First-principles data

crystal & space group & method & ΔE$_f$ [eV per atom] \\
\hline
Br$_6$CaIn$_2$Pb & #146 & PET-OMat-S (machine-learned potential) & -1.29 \\